[harmonic transition-state theory on RPBE//rev-vdW-DF2] the reaction SiI3* → SiI2* + I* on Co/Si-terminated CoSi2(110) (remark: no saddle, as the path falls straight to the products): 200 °C forward rate constant, log10(k/s⁻¹) = 10.3, 300 °C forward rate constant, log10(k/s⁻¹) = 10.7, 400 °C forward rate constant, log10(k/s⁻¹) = 10.9
[harmonic transition-state theory on r2SCAN+rVV10//rev-vdW-DF2] the reaction CHCHCCHCHCC* → CHCHCCHCH* + C2* on Al-terminated NiAl(100) (remark: the same calculation in rev-vdW-DF2 missed its lab check on barriers): 200 °C forward rate constant, log10(k/s⁻¹) = 0.3, 300 °C forward rate constant, log10(k/s⁻¹) = 2.6, 400 °C forward rate constant, log10(k/s⁻¹) = 4.3, log10 kb (s⁻¹ per site, unit coverages) at 300 °C = 0.2